First-principles data

ωB97X-D3(BJ) predicts that gaseous IrH2 (name: iridium dihydride) has a distance between the central Ir atom and a coordinating H atom of 1.543 Å and a H–Ir–H angle of 90 °.
optB88-vdW//rev-vdW-DF2 predicts that the bond scission of adsorbed Rh(CH$_2$CHCH$_2$)$_3$ that gives Rh(CH$_2$CHCH$_2$)$_2$(CH$_2$CHCH)* and H* on rhodium (211) (remark: the same calculation in rev-vdW-DF2 missed its lab check; it probably has a faster way to split) has an E$_a$ from the adsorbed reactant of 0.54 eV and a transition-state energy referenced to the vapor-phase reactant of -3.62 eV.
transition-state theory on PBE0-D3(BJ) on r²SCAN+rVV10 geometries gives one H2 molecule in amorphous Si4O5N2 (remark: not checked against measurements; a learned potential made the glass; uncertain by an order of magnitude or more; a real film may be far more permeable; in some cells the top is approximate, as no saddle converged) a log10 permeability in mol/(m s Pa) at 25 °C (dilute-gas limit, median of 5 cells) of -24.0, a log10 permeability in mol/(m s Pa) at 200 °C (dilute-gas limit, median of 5 cells) of -19.9, a log10 permeability in mol/(m s Pa) at 400 °C (dilute-gas limit, median of 5 cells) of -17.8 and a log10 permeability in mol/(m s Pa) at 900 °C (dilute-gas limit, median of 5 cells) of -15.6.
optB88-vdW//rev-vdW-DF2 predicts that the reaction Ru(C2H5)Cp(CO)2* + H* → Ru(C2H5)(CO)2* + CpH* on Ru(0001) precovered with 10.1 H per nm² (slab area 1.59 × 10⁻¹⁴ cm² per cell) (remark: the same calculation in rev-vdW-DF2 missed its lab check on clean surfaces' barriers; the layer rearranges into a higher form than its reference, and a lower one may exist; the search may have missed a lower arrangement of the layer; a lower path, on which other bonds change too, may exist; only an estimate, as no saddle converged; the clean surface's cell may differ in width; the clean surface's value is doubtful) has a ΔΔE_TS (covered − clean, each vs. gas phase) of 1.25 eV.
DFT-HSE06 predicts that a vacancy of Be next to interstitial H in wurtzite BeO (space group P63mc) (in its lowest form at each charge) (remark: not checked against measurements) has a lowest principal elastic dipole moment at charge -1 and E$_F$ = E$_v$ (positive sign: defect expands the lattice) of 0.6 eV, a P$_2$ (principal elastic dipole components ordered P$_1$ ≤ P$_2$ ≤ P$_3$, positive = expansive), q = -1, E$_F$ = E$_{VBM}$ of 4.9 eV and a highest principal component of the elastic dipole tensor, P$_{max}$ (charge state -1, Fermi level at the valence band maximum, positive for expansion of the host) of 7.2 eV.
PBEsol on r²SCAN+rVV10 geometries predicts that an isolated slab with 6 metal-atom layers built from bulk P42/nmc ZrO$_2$ in the (110) orientation (H$_2$O adsorbed on both surfaces at 3 per 26 Å² each, indexed to lattice parameters 3.6, 3.6 and 5.2 Å) (remark: not checked against measurements; some molecules are loosely bound and turn easily; sensitive to the arrangement of H) has a magnitude of the vacuum potential step across the slab of 0.00 eV.
optB88-vdW//r²SCAN+rVV10 gives H2 adsorbed on methylated amorphous SiO2 (a model of SiOCH), with 2.8 Si-CH3 and 1.4 OH per nm², carrying the product of Ru(chd)(CO)3 → Ru(chd)(CO)2* + CO (1.45 nm² of surface per supercell) (remark: not checked against measurements; one patch of a glass that a learned potential made; the slab may have a lower form) a molecular adsorption energy, E(surface + molecule) − E(surface) − E(molecule) of -0.12 eV.
scalar-relativistic r²SCAN gives an isolated B⁰–In⁰ atom pair (lowest-energy electronic state found) an ε$_{HOMO}$(R = 0.125 Å) of -7.71 eV, an ε$_{HOMO}$(R = 0.15 Å) of -7.66 eV, an ε$_{HOMO}$(R = 0.2 Å) of -5.42 eV, an ε$_{HOMO}$(R = 0.25 Å) of -5.46 eV, an ε$_{HOMO}$(R = 0.3 Å) of -5.61 eV and an ε$_{HOMO}$(R = 0.35 Å) of -5.73 eV.
ωB97M-V/SMD//B3LYP-D4 with 12 explicit outer waters plus a DLPNO-CCSD(T) correction found without them predicts that the solution-phase equilibrium SO$_4$²⁻ + [Zn(H$_2$O)$_6$]²⁺ ⇌ [Zn(SO$_4$)(H$_2$O)$_5$]⁰ + H$_2$O (solvent: water) (ligand, in any protonation state: sulfate) (remark: the same calculation in ωB97M-V/SMD missed its lab check; the method's mean absolute error on like measurements is 2.3 log units) has a binding constant expressed as log10 K at 25 °C of 4.2.
ωB97M-V//ωB97X-D3(BJ) gives the gas-phase dissociation CuCp(C2Me2)⁻ → CuCp⁻ + MeC≡CMe (C2Me2: 2-butyne) (remark: not checked against measurements; a structure keeps a stray imaginary mode; the ion is at best metastable; a dipole-bound anion wouldn't show in this basis) a dissociation energy D_0 of 0.78 eV.
transition-state theory on HSE06-D3(BJ)//r²SCAN+rVV10 gives 3-hexyne adsorbed on amorphous WO$_3$ with an OH density of 4.1 nm⁻², as a model of native W oxide (surface cell area 1.46 nm², p = 10 Pa) (remark: not checked against measurements; one patch of a glass that a learned potential made) a log10 θ$_{mol}$,eq (fractional, non-reactive) at 250 °C of -5.6.
DFT-r2SCAN gives a vacancy of N next to interstitial H in wurtzite GaN (space group P63mc) (in its lowest form at each charge) (remark: not checked against measurements) a lowest principal value of the force dipole tensor at defect charge q = 0 (positive when it dilates the crystal) of -3.3 eV, a median of the three elastic dipole tensor eigenvalues for the defect with charge 0 (positive when the crystal tends to expand) of 0.1 eV and a largest principal value of the elastic dipole tensor in charge state 0 (positive for lattice expansion) of 9.8 eV.
RPBE//rev-vdW-DF2 gives the reaction AlH(CH3)2Cl* → AlH(CH3)Cl* + CH3* on Al/Rh-terminated RhAl(110) (remark: a bond is so stretched that an adsorbate may be little more than its pieces; only an estimate, as no saddle converged) an E$_a$ from the adsorbed reactant of 0.00 eV.
ωB97M-V//r²SCAN+rVV10 gives the reaction O-H* + SiH4 → O-SiH3* + H2 (first ligand exchange) on α-Al$_2$O$_3$(0001), hydroxylated, 15.3 bridging OH groups/nm² (slab model with a 1.37 nm² lateral cell) (remark: r2SCAN+rVV10 missed its lab check on barriers) an energy barrier measured from the adsorbed state of 1.76 eV, a ΔE‡ measured from the infinitely separated reactants of 1.45 eV, a reverse reaction barrier relative to the adsorbed product state of 0.79 eV and an energetic span of the reaction path, desorption included (largest rise from any state to a later one) of 1.76 eV.
DFT-r2SCAN predicts that the (0001) I2 intrinsic stacking fault in Sc (space group P6$_3$/mmc) (remark: not checked against measurements) has a fault energy per unit area of 193 mJ/m² and an unrelaxed fault energy of 205 mJ/m².
DFT-r2SCAN predicts that layered hexagonal (held flat) Al0.67Sc0.33N with In on 12.5% of the cation sites (stress-free, one quasi-random Al26Sc16In6N48 cell) (remark: not checked against measurements) has a unit-cell edge length a of 3.488 Å and a lattice parameter c of 4.389 Å.